Computed values

amorphous Ga-Zn oxide (Ga:Zn = 1:2), Zn atom (bonded to 4 O; 3.46 Å from the defect) at an O vacancy (charge 0; the missing O was bonded to 1 Ga and 2 Zn; nearest metals Zn at 1.3 Å, Ga at 1.6 Å, Zn at 2.2 Å, Zn at 3.4 Å and Ga at 3.4 Å); LAK on r²SCAN geometries (remark: such values missed their lab check; a learned potential made the glass); C_Q (e²qQ/h) of ⁶⁷Zn 23.4 MHz
a-InGaZnO (In:Ga:Zn = 3:2:1), Zn atom (bonded to 4 O; 3.46 Å from the defect) at an O vacancy holding one H (charge +1; as H on metal; the missing O was bonded to 2 In and 1 Ga; nearest metals In at 1.9 Å, In at 2.1 Å, Ga at 2.7 Å, Ga at 3.1 Å and Ga at 3.4 Å); HSE06 on r²SCAN geometries (remark: such values missed their lab check; a learned potential made the glass); C_Q (e²qQ/h) of ⁶⁷Zn 23.1 MHz
non-crystalline Ga-Zn oxide of metal composition Ga:Zn = 1:5, Zn atom (bonded to 4 O; 3.01 Å from the defect) at an O vacancy holding one H (charge -1; as H on metal; the missing O was bonded to 5 Zn; nearest metals Zn at 2.0 Å, Zn at 2.0 Å, Zn at 2.2 Å, Zn at 2.4 Å and Zn at 2.5 Å); LAK on r²SCAN geometries (remark: such values missed their lab check; a learned potential made the glass; it may ionize in a larger cell; metals trap two of the electrons, and in HSE06 such forms are almost never as stable as charge +1); C_Q (e²qQ/h) of ⁶⁷Zn 33.6 MHz
non-crystalline In-Zn oxide of metal composition In:Zn = 1:2, Zn atom (bonded to 4 O and 1 H; to 4 O without the defect; 2.12 Å from the defect) at interstitial H (charge -1; as H on metal; nearest metals Zn at 1.6 Å, In at 1.9 Å, Zn at 2.1 Å, Zn at 2.6 Å and Zn at 3.2 Å); HSE06 on r²SCAN geometries (remark: such values missed their lab check; a learned potential made the glass; usually not the lowest form at this charge); C_Q (e²qQ/h) of ⁶⁷Zn -20.7 MHz
non-crystalline Ga-Zn oxide of metal composition Ga:Zn = 1:1, Zn atom (bonded to 4 O; 3.81 Å from the defect) at an O vacancy (charge +2; the missing O was bonded to 2 Ga and 1 Zn; nearest metals Zn at 1.5 Å, Ga at 2.1 Å, Ga at 2.9 Å, Zn at 3.1 Å and Ga at 3.3 Å); HSE06 on r²SCAN geometries (remark: such values missed their lab check; a learned potential made the glass; includes a lasting rearrangement of the glass); C_Q (e²qQ/h) of ⁶⁷Zn 31.0 MHz
a-InGaZnO (In:Ga:Zn = 5:1:6), Zn atom (bonded to 4 O at 1.94 to 2.05 Å), melt-quench model no. 7, without defects; HSE06 on r²SCAN geometries (remark: such values missed their lab check; a learned potential made the glass); C_Q (e²qQ/h) of ⁶⁷Zn 29.9 MHz
non-crystalline In-Zn oxide of metal composition In:Zn = 1:5, Zn atom (bonded to 5 O at 1.96 to 2.22 Å), melt-quench model no. 3, without defects; r²SCAN (remark: such values missed their lab check; a learned potential made the glass); C_Q (e²qQ/h) of ⁶⁷Zn -22.5 MHz; asymmetry parameter η of the electric field gradient tensor 0.86
a-InGaZnO (In:Ga:Zn = 2:1:3), Zn atom (bonded to 4 O; 2.46 Å from the defect) at an O vacancy holding two H (charge +2; as one H on metal and a hydroxyl; the missing O was bonded to 3 In and 1 Zn; nearest metals In at 2.1 Å, In at 2.1 Å, Zn at 2.5 Å, In at 2.6 Å and Zn at 3.2 Å); LAK on r²SCAN geometries (remark: such values missed their lab check; a learned potential made the glass; the sign means little, as η is near 1); C_Q (e²qQ/h) of ⁶⁷Zn 19.3 MHz
non-crystalline In-Zn oxide of metal composition In:Zn = 1:3, Zn atom (bonded to 3 O; to 4 O without the defect; 2.60 Å from the defect) at an O vacancy (charge +2; the missing O was bonded to 1 In and 3 Zn; nearest metals Zn at 2.2 Å, Zn at 2.2 Å, In at 2.6 Å, Zn at 2.6 Å and Zn at 3.5 Å); r²SCAN (remark: such values missed their lab check; a learned potential made the glass); C_Q (e²qQ/h) of ⁶⁷Zn 53.4 MHz; asymmetry parameter η of the electric field gradient tensor 0.38
a-InGaZnO (In:Ga:Zn = 1:1:4), Zn atom (bonded to 4 O; 3.60 Å from the defect) at interstitial H (charge -1; as H on metal; nearest metals Zn at 1.7 Å, In at 2.0 Å, Zn at 2.8 Å, In at 3.3 Å and Zn at 3.4 Å); LAK on r²SCAN geometries (remark: such values missed their lab check; a learned potential made the glass; usually not the lowest form at this charge); C_Q (e²qQ/h) of ⁶⁷Zn 30.9 MHz
a-InGaZnO (In:Ga:Zn = 1:4:1), Zn atom (bonded to 5 O at 2.02 to 2.16 Å), melt-quench model no. 7, without defects; r²SCAN (remark: such values missed their lab check; a learned potential made the glass); C_Q (e²qQ/h) of ⁶⁷Zn 21.9 MHz; asymmetry parameter η of the electric field gradient tensor 0.26
amorphous In-Zn oxide (In:Zn = 1:1), Zn atom (bonded to 4 O; 3.25 Å from the defect) at interstitial H (charge +1; as a hydroxyl; nearest metals In at 2.6 Å, In at 2.7 Å, In at 2.8 Å, Zn at 3.0 Å and In at 3.1 Å); r²SCAN (remark: such values missed their lab check; a learned potential made the glass; the sign means little, as η is near 1); C_Q (e²qQ/h) of ⁶⁷Zn 27.5 MHz; asymmetry parameter η of the electric field gradient tensor 0.97
non-crystalline In-Zn oxide of metal composition In:Zn = 2:1, Zn atom (bonded to 4 O at 1.91 to 2.06 Å) (the higher in coupling of 2 such), melt-quench model no. 5, without defects; HSE06 on r²SCAN geometries (remark: such values missed their lab check; a learned potential made the glass); C_Q (e²qQ/h) of ⁶⁷Zn 40.4 MHz
a-InGaZnO<sub>4</sub> (cooling rate 3 K/ps), Zn atom (bonded to 5 O and 1 H; to 4 O without the defect; 2.05 Å from the defect) at an O vacancy holding two H (charge 0; as two H on metals; the missing O was bonded to 2 In and 2 Zn; nearest metals In at 2.0 Å, Zn at 2.0 Å, Zn at 2.2 Å, In at 2.7 Å and Ga at 3.3 Å); HSE06 on r²SCAN geometries (remark: such values missed their lab check; a learned potential made the glass); C_Q (e²qQ/h) of ⁶⁷Zn 26.9 MHz
non-crystalline Ga-Zn oxide of metal composition Ga:Zn = 2:1, Zn atom (bonded to 4 O; 3.33 Å from the defect) at an O vacancy holding one H (charge +1; as H on metal; the missing O was bonded to 3 Ga; nearest metals Ga at 1.8 Å, Ga at 1.9 Å, Ga at 2.9 Å, Ga at 3.5 Å and Zn at 3.5 Å); r²SCAN (remark: such values missed their lab check; a learned potential made the glass); C_Q (e²qQ/h) of ⁶⁷Zn 23.3 MHz; asymmetry parameter η of the electric field gradient tensor 0.71
a-InGaZnO (In:Ga:Zn = 5:1:3), Zn atom (bonded to 5 O at 2.01 to 2.27 Å), melt-quench model no. 6, without defects; r²SCAN (remark: such values missed their lab check; a learned potential made the glass); C_Q (e²qQ/h) of ⁶⁷Zn 11.1 MHz; asymmetry parameter η of the electric field gradient tensor 0.20
a-InGaZnO (In:Ga:Zn = 1:1:2), Zn atom (bonded to 4 O; 2.76 Å from the defect) at an O vacancy (charge +2; the missing O was bonded to 2 In and 2 Zn; nearest metals Zn at 2.3 Å, In at 2.3 Å, In at 2.3 Å, Zn at 2.8 Å and Zn at 3.2 Å); r²SCAN (remark: such values missed their lab check; a learned potential made the glass); C_Q (e²qQ/h) of ⁶⁷Zn 34.3 MHz; asymmetry parameter η of the electric field gradient tensor 0.87